Calculated properties

| Crystal | Case | Method | Remark | Isotropic ¹⁷⁷Hf hyperfine coupling a [MHz] | Axial ¹⁷⁷Hf hyperfine coupling b (A∥ = a + 2b) [MHz] |
|---|---|---|---|---|---|
| baddeleyite-type hafnium oxide | Ta-on-Hf substitution, charge -1, spin 1, about C1 symmetry, nucleus: Hf with 7 O at 2.06 to 2.24 Å, 4.04 Å from the atom with the most spin | HSE06 | hardly checked against measurements for such a metal; the isotropic part lacks core polarization | 3.74 | 0.32 |